{"formula": "reconstructed variant of F-bearing amorphous Al2O3", "case": "one impact of a neutral 25 eV Ar atom, target at 0 K, bombarded at normal incidence, line of incidence 0.41 Å from Al (1.6 Å below the surface) and 1.94 Å from O (0.8 Å below), depth zero at the highest host atom, negative on the vacuum side", "xc": "r²SCAN molecular dynamics", "remark": "one trajectory, not a mean; a learned potential made the glass", "kinetic energy of the slab (at 1.2 fs) [eV]": 0.00, "kinetic energy of the slab (at 7.1 fs) [eV]": 0.00, "kinetic energy of the slab (at 13 fs) [eV]": 0.01, "kinetic energy of the slab (at 19 fs) [eV]": 0.18, "kinetic energy of the slab (at 25.4 fs) [eV]": 3.65, "kinetic energy of the slab (at 28.3 fs) [eV]": 8.74}
{"formula": "W(110) with 14.2 nm⁻² of O added to the clean surface", "case": "one impact of a neutral 25 eV Ar atom, normal impact, aimed 0.1 Å from the top W atom, perpendicular distances of the path 1.59 Å to O 1.2 Å above the top and 1.61 Å to O 1.2 Å above the top, slab temperature 0 K, depth zero at the host's highest atom, positive into the slab, negative above", "xc": "r²SCAN molecular dynamics", "remark": "one trajectory, not a mean", "kinetic energy of the slab (at 44.3 fs) [eV]": 10.09, "kinetic energy of the slab (at 54.9 fs) [eV]": 6.88, "kinetic energy of the slab (at 65.2 fs) [eV]": 4.29, "kinetic energy of the slab (at 75.4 fs) [eV]": 6.49, "kinetic energy of the slab (at 116.7 fs) [eV]": 5.72, "kinetic energy of the slab (at 323.9 fs) [eV]": 6.54}